Computed values

When a (110) slab of Cu$_{8}$Al [I4/mmm] (10.8 Å film) is calculated with PET-OMat-S (machine-learned potential), the surface energy is 1.58 J/m². We ran HSE06 on the (001) surface of FeAs4 [C2/m] (18.6 Å film) and found that its density of states within about 0.2 eV of the Fermi level is 0.147 states/eV per atom. We ran r2SCAN on Mg$_{4}$Se$_{3}$S [R3m] and found that its elastic Debye temperature is 199.6 K. When neutral In on the Pt site (InPt) (next to 1 Hf, 3 In, 4 Pt and 3 Sc) in ScHfPt$_{4}$In$_{2}$ [P-6m2] (32-atom cell) is calculated with GAM, the density of states within about 0.4 eV of the Fermi level is 0.487 states/eV per atom. When a neutral vacant P site (VP) in In$_{2}$Ga$_{2}$PSb$_{3}$ [P3m1] (32-atom cell, from the pure elements) is calculated with PBEsol, the formation energy is 2.06 eV. When a neutral Al vacancy in Zr3RhCu2Al3 [P31m] (27-atom cell) is calculated with r2SCAN, the mean outward shift of the defect site's first shell of neighbours is 0.007 Å and the largest shift of a host atom is 0.087 Å. When the (110) surface of Ti6N5 [C2/m] (12.8 Å film) is calculated with HISS, the density of states within about 0.2 eV of the Fermi level is 0.353 states/eV per atom. We ran WC on In$_{4}$Ga$_{4}$SiP$_{5}$Sb$_{2}$ [P3m1] (far pair) (remark: doubtful: it includes the strain energy of another functional's geometry) and found that its interaction energy of the pair (negative for attraction) is -0.466 eV. We ran PBEsol on the (110) surface of In2Ti2O7 [C2/m] (15.6 Å film) and found that its surface energy is 1.01 J/m². When Rh substituting for Ca in CaAl2O4 [P21/m] (1 in 4) is calculated with r2SCAN, the theoretical gap between filled and empty levels is 1.766 eV. When Hf$_{2}$Ir$_{2}$Co$_{2}$InAl [P-4m2] is calculated with PBEsol+DMFT, the largest lasting moment of a d shell in the paramagnet is 0.771 μB and the largest instantaneous moment of a d shell is 1.540 μB. When the (001) surface of LuNiAl2 [Cmcm] (10.2 Å film) is calculated with r2SCAN, the theoretical band gap is 0.00 eV. When neutral Ni on the Pd site (NiPd) in WPdNi$_{4}$ [F-43m] (24-atom cell, from the pure elements) is calculated with rVV10, the formation energy is 0.39 eV. We ran r2SCAN+D3(BJ)-ATM on a (010) slab of Sr$_{2}$PdO$_{4}$ [Pbam] (14.6 Å film) and found that its surface energy is 1.74 J/m². We ran HSEsol on the (110) surface of Mg2NF [I41/amd] (7.4 Å film) and found that its electron affinity is 3.05 eV. We ran HSE12s on BiInSe$_{3}$ [Pnma] and found that its theoretical smallest direct gap is 2.131 eV.